With QSGW, we obtain for Mg3O4Zn (Pm-3m, cubic) (-4.5% axial strain along [111] at fixed cross-section) a calculated direct gap Eg,dir of 7.491 eV. With PET-MAD-S 1.6 (machine-learned potential), we obtain for α-AlNaO2 a volume of 9.3 Å3/atom. Calculations on Al5GaN6 (P31m, trigonal) with r2SCAN meta-GGA yield a volume of 10.6 Å3/atom. Calculations on In2S2Te (I4_1md, tetragonal) with DFT-LDA (remark: doubtful: it includes the strain energy of another functional's geometry) yield an E_form of -0.48 eV/atom. With r2SCAN meta-GGA, we obtain for CdZnAl4O8 (F-43m) an E_form of -2.78 eV/atom. Calculations on IrWO5 (I4mm) with HSE06 hybrid DFT (remark: doubtful) yield a lowest zone-centre optic mode frequency (negative when imaginary) of -2484 cm-1. Calculations on Al4AsGaP4 (Imm2, orthorhombic) with GFN1-xTB (tight binding) yield a lowest zone-centre optic mode frequency (negative when imaginary) of 66.50 cm-1. Calculations on AsHg2I2 (P-1, triclinic) with M05 yield a calculated band gap of 3.24 eV.